Computed values

Ga2Br2Cl [P-1, triclinic] by r2SCAN+rVV10 shifted to the HSE06 gap -> refractive index at 589 nm in a direction 24° from the b axis 2.16, n (λ = 589 nm, E at 33° to a) 2.31, refractive index (589 nm, nearly ⊥ ab plane) 2.71
YVNi2Sn2 [Pmn21] by r2SCAN shifted to the HSE06 gap -> a-axis refractive index at 589 nm 3.83, refractive index nb at 589 nm 3.97, real part of the refractive index for E ∥ c at 589 nm 3.89
Bi2ScGaO6 [P21/c, monoclinic] by r2SCAN meta-GGA -> hole effective mass mh* at 3° from the (001) normal 0.92 mₑ, hole effective mass along b 2.0 mₑ, hole effective mass mh* at 3° from [100] 3.9 mₑ
SrSn2Te3 [Immm] by r2SCAN+rVV10 shifted to the HSE06 gap -> calculated absorption onset energy minus bandgap 0.10 eV, E_onset (direct absorption, α = 10/μm) 1.32 eV, linear absorption coefficient (direct transitions, 589 nm) 61 per μm, ideal solar conversion efficiency of a 0.5 micron thick PV cell without phonon-assisted absorption 27.9 %